{"compound": "TaN", "space_group": "P-62m", "system": "dissolved Al, rich limits set by the pure elements or spontaneous vacancies, ignoring other compounds", "method": "r2SCAN meta-GGA", "remark": "this method missed its lab check; may not be converged with the cell's size; this route is in doubt", "activation energy for Ta-vacancy-mediated diffusion at equilibrium under Ta-rich conditions, referenced to the most stable site [eV]": 6.83, "equilibrium activation energy Q for diffusion via Ta vacancies in the N-rich limit, measured from its lowest-energy site [eV]": 4.13}
{"compound": "Ta2C", "space_group": "P-3m1", "system": "dissolved Mg, rich limits set by the pure elements or spontaneous vacancies, ignoring other compounds", "method": "optB86b-vdW on r²SCAN geometries", "remark": "the same calculation in r2SCAN missed its lab check", "activation energy for Ta-vacancy-mediated diffusion at equilibrium under Ta-rich conditions, referenced to the most stable site [eV]": 8.27, "equilibrium activation energy Q for diffusion via Ta vacancies in the C-rich limit, measured from its lowest-energy site [eV]": 7.27}